{"formula": "Li2LuIn", "sg": "Fm-3m", "case": "point defect V(Lu)^{×}, 32-atom host supercell, chemical potentials taken from the elemental phases", "xc": "MACE-MPA-0 (machine-learned potential)", "formation energy E_f [eV]": 0.28}